First-principles data

PBE0-D3(BJ)//ωB97X-D3(BJ) run on gas-phase dissociation LaCl2(NHMe) → LaCl(NHMe) + Cl (remark: not checked against measurements) finished: bond dissociation energy at 0 K = 5.34 eV
PBE0-D3(BJ)//ωB97X-D3(BJ) run on gas-phase dissociation WF5(NHtBu) → WF4(NHtBu) + F (remark: not checked against measurements) finished: bond dissociation energy at 0 K = 4.29 eV
r2SCAN-D4//ωB97X-D3(BJ) run on gas-phase dissociation RhCp(CO)(PF3) → Rh(CO)(PF3) + Cp (remark: not checked against measurements) finished: bond dissociation energy at 0 K = 3.77 eV
r2SCAN-D4//ωB97X-D3(BJ) run on bond scission in a free MoBr₂(CO)₃ molecule to form MoBr₂(CO)₂ and CO (remark: not checked against measurements; a ground state's spin is unsure) finished: bond dissociation energy at 0 K = 1.13 eV